First-principles data

| Crystal | Symmetry | Method | Calculated direct gap E_g^dir [eV] |
|---|---|---|---|
| KScTe2 | R-3m | DFT-HSE06 | 2.24 |
| KBaSeCl | R3m | DFT-HSE06 | 2.99 |